Simulation summary

rhombohedral Ba₂Rh₂Zn (R-3m), (11-20) surface plane, film thickness 4.4 Å by DFT-LDA => density of states within about 0.2 eV of the Fermi energy 0.433 states/eV per atom
trigonal Nb₂C (P-3m1) by optB88-vdW => density of states within about 0.2 eV of the Fermi energy 0.485 states/eV per atom
trigonal InSnSb (P3m1), (11-20) surface plane, film thickness 6.4 Å by HSE06 hybrid DFT => density of states within about 0.2 eV of the Fermi energy 0.167 states/eV per atom
TaNbSn (I4mm) by HSEsol => density of states within about 0.2 eV of the Fermi energy 0.326 states/eV per atom, average Fermi velocity 5.862 10⁵ m/s
TaWMo₂, slab cut parallel to the (010) plane, about 9 Å thick, orientation given in the ordered crystal's axes, with niobium in place of the outermost molybdenum by DFT (PBEsol) => density of states within about 0.2 eV of the Fermi energy 0.739 states/eV per atom
MgPdAuZn, slab cut parallel to the (110) plane, ≈13 Å thick, Au → Pt substitution at the outermost Au sites by BEEF-vdW => density of states within about 0.2 eV of the Fermi energy 0.364 states/eV per atom
hexagonal ScAl₂ (P6/mmm), (11-20) surface plane, film thickness 11.1 Å by DFT-LDA (remark: doubtful) => density of states within about 0.2 eV of the Fermi energy 0.572 states/eV per atom
2H-NbTe2 (P63/mmc), sheet, 3 layers by r2SCAN+D3(BJ) => density of states within about 0.2 eV of the Fermi energy 0.939 states/eV per atom